First-principles data

Formula	Symmetry	System	Theory	Remark	Electron work function [eV]
AlNi5Se2	-	two-dimensional (2D) nanosheet	DFT-LDA	-	5.02
TaAu2Cu	P4mm	(110) surface, 4.1 Å film	r2SCAN+SOC	-	4.50
Al3NiCo2	P4/mmm	(110) surface plane, thickness t = 8.0 Å	r2SCAN meta-GGA	-	4.86
PdRhLaP2	P4/nmm	(100) surface plane, thickness t = 4.2 Å	rVV10	-	4.10
Ni2WTiSi2	P21/m	(100) surface plane, thickness t = 12.1 Å	DFT (PBEsol)	-	3.00
RuAsTe	P21/c	(001) surface plane, thickness t = 14.7 Å	DFT (PBEsol)	-	4.59
GaPdF6	P-1	(010) surface plane, thickness t = 11.2 Å	r2SCAN+SOC	-	9.08
PtIrZr2Si2	Pmn21	(100) surface plane, thickness t = 5.8 Å	HSE06 hybrid DFT	-	4.40
Pt2Ti	-	(010)-cut slab, thickness: approx. 8 Å	HSE06 hybrid DFT	-	4.53
SrFe2NAs	Cmcm	(100) surface, 3.9 Å film	HSE06 hybrid DFT	-	3.09
Sr2Cu	-	(110) film, about 8 Å thick	optB88-vdW	-	2.58
Pt2KCsO4	Amm2	(010) surface plane, thickness t = 10.2 Å	DFT (PBEsol)	doubtful	3.48
Co2Sb3	R-3c	(11-20) surface, 9.6 Å film	HSE06 hybrid DFT	-	4.83
V2NiSe4	-	(010)-cut slab, thickness ~8 Å, Te replacing the outermost Se atoms	optPBE-vdW	-	4.97
PtRuP	-	(110)-cut slab, thickness ~8 Å, Ni replacing the outermost Pt atoms	HISS+SOC	-	4.79
AlGa5N3As3	P31m	(10-10) surface plane, thickness t = 16.0 Å	GAM	-	4.10
Al3PtRu2	-	(101)-cut slab, thickness ≈ 11 Å, indexed as {310} in the underlying cubic cell, Cu substituted for the outermost Al	r2SCAN meta-GGA	-	4.32
Ga2VZr6	-	(10-10)-cut slab, approximately 13 Å thick, indexed in the ordered unit cell, with Al on the outermost Ga sites	HSE06 hybrid DFT	doubtful	3.76
Sn3Ni2	R-3c	(10-11) surface plane, thickness t = 10.5 Å	DFT-LDA	-	4.40
Sn2Ta	P6222	(11-20) surface plane, thickness t = 11.6 Å	OFR2	-	4.15
Pt4CoFe5	Pmmm	(110) surface plane, thickness t = 8.6 Å	DFT (PBEsol)	-	5.12
WV	P4/nmm	(001) surface plane, thickness t = 12.2 Å	r2SCAN meta-GGA	-	4.25
HfPo	Fm-3m	(001) surface plane, thickness t = 11.9 Å	PBEsol+SOC	-	3.54
Zn2ZrY	P4/mmm	(110) surface plane, thickness t = 7.2 Å	DFT (PBEsol)	-	3.68